Calculated properties

| formula | space group | theory | calculated electronic band gap [eV] |
|---|---|---|---|
| MnPtS4 | P2/m | PBE0-1/3 | 1.00 |